DFT results

Task: estimate the RPBE//r2SCAN+rVV10 result for the reaction Cl* + H* → HCl(g) (recombinative desorption) at the two atoms of one dimer (Si-Cl and Si-H) on otherwise clean 2×1-reconstructed Si(001) with one Sn atom at the closest like top site that shares no bond with the site (surface supercell of 2.36 nm²) (remark: not checked against measurements).
Answer: ΔE_rxn (separated products) 2.27 eV

Task: estimate the RPBE//rev-vdW-DF2 result for the surface step SiH3(ads) → SiH2(ads) + H(ads) on CsCl-structured RuSi(110) with mixed Ru/Si termination (remark: not checked against measurements).
Answer: reaction energy at infinite separation of the adsorbed species 0.33 eV

Task: estimate the HSE06-D3(BJ)//r2SCAN+rVV10 result for the reaction GeH2* → Ge* + H2(g) (elimination from an adsorbed fragment; the group's H leaves with one of its own H atoms) bridging neighbouring atoms of two dimers in one row (Ge and Ge) on otherwise H-terminated Si(001)-(2×1) with a top layer of Ge (surface supercell of 2.36 nm²) (remark: not checked against measurements).
Answer: ΔE_rxn (separated products) 0.60 eV, ΔE_rxn (adsorbed products, before desorption) 0.56 eV and product desorption energy 0.04 eV

Task: estimate the optB88-vdW//rev-vdW-DF2 result for the reaction BN* → B* + N* on Mo(321) (remark: not checked against measurements).
Answer: reaction energy at infinite separation of the adsorbed species 0.66 eV

Task: estimate the r2SCAN+rVV10//rev-vdW-DF2 result for the reaction SiBr* → Br* + Si* on Si-terminated C49-TiSi2(021) (axes a < c < b) (remark: not checked against measurements).
Answer: reaction energy at infinite separation of the adsorbed species -0.28 eV

Q: What does HSE06-D3(BJ)//r2SCAN+rVV10 give for the reaction [C4H9O3P]H* + Ru(EtCp)2 → [C4H9O3P]Ru(EtCp)* + EtCpH (Ru(EtCp)2 = bis(ethylcyclopentadienyl)ruthenium) at a full inhibitor layer of butylphosphonic acid (bound by BuPO3H2 + OH* → PC4H10O3* + H2O; 5.4 per nm²) on a-Al2O3 with an OH site density of 7.2 sites/nm² (supercell area of 1.11 nm²) (remark: not checked against measurements; one patch of a glass that a learned potential made; the reference layer relaxed to a lower form; the separated products may be too high; the slab has a lower form)?
A: The reaction energy from the separated reactants to the separated products is 2.82 eV.

Task: estimate the RPBE//r2SCAN+rVV10 result for the reaction butanal → C4H7O* + H* (by C-H scission) on clean (111) facet of Pt (supercell area of 1.07 nm²) (remark: not checked against measurements; its electronic state is in doubt).
Answer: energy change of reaction from isolated reactants to adsorbed products -0.34 eV

Q: What does r2SCAN+rVV10//rev-vdW-DF2 give for Cl atom transfer from adsorbed AlCl2I to the Al-terminated θ-CuAl2(001) surface, leaving AlClI* (remark: this method puts whole depositions too far uphill)?
A: The reaction energy at infinite separation of the adsorbed species is 0.09 eV.

Task: estimate the RPBE//rev-vdW-DF2 result for the elementary step CHC* → C2* + H* at the N/Ti-terminated (100) surface of TiN (remark: not checked against measurements).
Answer: reaction energy at infinite separation of the adsorbed species 1.72 eV

Q: What does rev-vdW-DF2 give for CH2CH* + O* → CH2C* + OH* on Cu(111) (remark: not checked against measurements)?
A: The reaction energy at infinite separation of the adsorbed species is -0.24 eV.

Q: What does RPBE//rev-vdW-DF2 give for dissociation of adsorbed SiClF into SiCl* and F* on Si-terminated TaSi2(10-12) (remark: not checked against measurements)?
A: The reaction energy at infinite separation of the adsorbed species is -0.27 eV.

Q: What does r2SCAN+rVV10 give for the reaction O-H* + Ta(NMe2)5 → O-Ta(NMe2)4* + HNMe2 (Ta(NMe2)5 = pentakis(dimethylamido)tantalum) on Cu2O(100) with 5.6 bridging OH/nm² (model of native copper oxide) (supercell area of 1.43 nm²) (remark: not checked against measurements)?
A: The energy change of reaction from isolated reactants to adsorbed products is -2.12 eV, the reaction energy from the separated reactants to the separated products is -1.19 eV, the net reaction energy with reactants and products at infinite separation and the surface annealed is -1.71 eV and the by-product desorption energy is 0.93 eV.